We ran r2SCAN on a learned potential's paths on Ba migration by the vacancy mechanism in BaPt4Ge12 (Im-3) (path: the easiest) and found that its diffusion barrier is 4.13 eV.

When Pt migration by the interstitial mechanism in BN (F-43m) (zinc-blende, charge 0) is calculated with r2SCAN, the energy barrier for three-dimensional migration is 4.33 eV.

When C_i migration in cuprite Cu2O (q = 0) is calculated with r2SCAN (remark: In r2SCAN the search met a form with two or more host atoms on other elements' sites, 1.3 eV under the path's top; this method missed its lab check), the migration barrier in all three dimensions is 1.34 eV.

We ran HSE06 on As_i migration in bulk 2H-WSe2 (P63/mmc) (q = 0, unpaired electrons: 1) and found that its energy barrier for migration within the (0 0 1) plane is 0.96 eV.

We ran HSE06 on Al_i migration in ordered crystalline ZnGaInO4 (P2/m) (q = +3) (remark: r2SCAN's barrier changed by +0.46 eV from the smaller supercell to the larger, so it may not be converged in the cell's size; In r2SCAN a form with the displaced host atom further from the guest, or the host further rearranged, lies up to 0.2 eV below the lowest compact form) and found that its energy barrier for migration along [0 1 0] is 1.47 eV.

When Cl_i migration in bixbyite Y2O3 (q = +1) is calculated with RPA+ on HSE06's orbitals (remark: this method missed its lab check), the migration barrier in all three dimensions is 1.74 eV.

We ran RPA+ on HSE06's orbitals on Si_i migration in zinc-blende AlAs (q = +2) (remark: At the highest saddle the closed shell isn't the lowest electronic state) and found that its migration barrier in all three dimensions is 1.40 eV.

When Mo_i migration in wurtzite GaN (P63mc) (q = +3, unpaired electrons: 3) is calculated with r2SCAN (remark: If the spin changes on the way, to 1 unpaired electrons, the barrier in r2SCAN could be as low as 1.70 eV; If the spin changes on the way, to 1 unpaired electrons, the barrier in HSE06 could be as low as 1.93 eV), the energy barrier for migration within the (0 0 1) plane is 1.81 eV and the upper limit on E_mig for 3D diffusion is 2.12 eV.